{"compound": "Mn4Ru2Al3Ga3", "space_group": "I4/mmm", "method": "DFT (PBEsol)", "formation energy [eV per atom]": -0.2}
{"compound": "La2Zn2GeSn", "space_group": "P-6m2", "method": "hybrid DFT (HSE06)", "near-Fermi-level density of states (DOS, window half-width ≈ 0.2 eV) [states/eV per atom]": 0.522}
{"compound": "monoclinic PbSnSSe", "space_group": "P2/m", "system": "biaxial ε∥ = +1.6%, (010) plane", "method": "hybrid DFT (HSE06)", "strain energy per atom [meV atom⁻¹]": 5.461, "average in-plane stress (σxx + σyy)/2 (tensile > 0) [GPa]": 1.836}
{"compound": "tetragonal YCuOS", "space_group": "P4/nmm", "system": "in the YCuOSe lattice", "method": "CAM-B3LYP", "theoretical min. direct gap [eV]": 5.502}